{"compound": "Nb2Co2SiGe", "space_group": "P-4m2", "method": "DFT-HSE06", "volume [Å³/atom]": 14.6}
{"compound": "BaLaAuTe3", "space_group": "Cmcm", "system": "neutral lanthanum vacancy, 36 atoms per supercell, pure elements as reference", "method": "r²SCAN+D3(BJ)-ATM", "remark": "doubtful: it includes the strain energy of another functional's geometry", "formation energy [eV]": 6.92}